Computed values

HSE06 ΔSCF on r2SCAN+rVV10 geometries predicts that a Mo atom (bonded to 2 O and 2 Cl, and to 2 N of the surface) of intact adsorbed MoO2Cl2 on AlN(10-10) with coadsorbed NH2 and H, one on each first-layer Al and N atom, respectively (areal coverage of 1.08 per square nanometer) (remark: its lab check passed, but had no case like this; its calibration, in a metal, may not carry over; less sure, as electrons probably drifted into a level that the hole pulls down; functionals disagree widely; less sure for a transition metal in a compound) has a core-level Mo 3d5/2 binding energy (from the vacuum level of the adsorbate-free surface, calibrated to one measured line) of 236.86 eV.
r2SCAN ΔSCF on r2SCAN+rVV10 geometries predicts that a surface Mo atom (bonded to H and 10 Mo; level with the adsorbate-free surface's top heavy atom; one of 2 alike) beside the adsorbed product of the step AlHMe2 → AlMe2* + H* on clean Mo(110) (areal coverage of 0.89 per square nanometer) (remark: its lab check passed, but had no case like this; the product may have lower forms) has a core-level Mo 3d5/2 binding energy (from the Fermi level, calibrated to one measured line) of 227.73 eV, a core-level Mo 3d5/2 binding-energy shift (relative to the substrate's own line) of -0.17 eV, an initial-state part of the Mo 3d5/2 shift (relative to the substrate's own line) of -0.04 eV and a final-state (screening) part of the Mo 3d5/2 shift (relative to the substrate's own line) of -0.13 eV.
HSE06 ΔSCF on r2SCAN+rVV10 geometries predicts that a Mo atom (bonded to 6 F) of intact adsorbed MoF6 on fluorinated monoclinic HfO2(-111), with 18.3 F per nm² (coverage 0.76 per nm²) (remark: its lab check passed, but had no case like this; the surface is metastable, as it has a lower form; its calibration, in a metal, may not carry over; a bond of the surface opens; less sure, as electrons probably drifted into a level that the hole pulls down; functionals disagree widely; less sure for a transition metal in a compound) has a core-level Mo 3d5/2 binding energy (from the vacuum level of the adsorbate-free surface, calibrated to one measured line) of 243.99 eV.
RPBE ΔSCF on r2SCAN+rVV10 geometries predicts that a Mo atom (in Cl4Mo; bonded to 4 Cl, and to 2 Ag of the surface) of the adsorbed product of the step MoCl5 → MoCl4* + Cl* on clean Ag(111) (areal coverage of 0.87 per square nanometer) (remark: its lab check passed, but had no case like this; may be in another magnetic state; its calibration, in a metal, may not carry over; the product may have lower forms; less sure for a transition metal in a compound) has a core-level Mo 3d5/2 binding energy (from the Fermi level, calibrated to one measured line) of 227.02 eV.